CrNi2O24P6Ti3 (space group #146), at 300 K by r²SCAN+U => force from third-order IFCs as % of that from second-order IFCs at classical thermal displacements 14, four-phonon percentage of the total scattering rate of heat-carrying phonons 16, coherences' conductivity κC as a percentage of total lattice thermal conductivity 22
AuSiP (space group R3m), at 600 K by r2SCAN => force from third-order IFCs as % of that from second-order IFCs at classical thermal displacements 22, four-phonon percentage of the total scattering rate of heat-carrying phonons 34, coherences' conductivity κC as a percentage of total lattice thermal conductivity 1